Calculations on the dissociation of gaseous TeCl(NiPr2)⁺ into Te(NiPr2) and Cl⁺ with ωB97M-V//ωB97X-D3(BJ) (remark: not checked against measurements; the ion is at best metastable) yield a dissociation energy at 0 K of 8.12 eV. Calculations on the gas-phase dissociation Sc(NH2)(OiPr)2⁺ → Sc(OiPr)2⁺ + NH2 with ωB97M-V//ωB97X-D3(BJ) (remark: not checked against measurements) yield a dissociation energy at 0 K of 1.60 eV. With ωB97M-V//ωB97X-D3(BJ), we obtain for the gas-phase dissociation CuF(hfac)⁻ → CuF + hfac⁻ (hfac: hexafluoroacetylacetonato) (remark: not checked against measurements) a dissociation energy at 0 K of 2.30 eV. Calculations on the gas-phase dissociation TiCl3(hmds)⁻ → TiCl2(hmds)⁻ + Cl (hmds: bis(trimethylsilyl)amido) with ωB97M-V//ωB97X-D3(BJ) (remark: not checked against measurements; far from the other functionals) yield a dissociation energy at 0 K of 4.80 eV. Calculations on the gas-phase dissociation FeCpEt(CO)2⁻ → FeCp(CO)2⁻ + C2H5 with ωB97M-V//ωB97X-D3(BJ) (remark: not checked against measurements; the double hybrid and the other functionals disagree) yield a dissociation energy at 0 K of 0.90 eV. With ωB97M-V//ωB97X-D3(BJ), we obtain for the gas-phase dissociation Y(iPr)Cl2⁻ → YCl2 + iPr⁻ (remark: not checked against measurements) a dissociation energy at 0 K of 3.89 eV.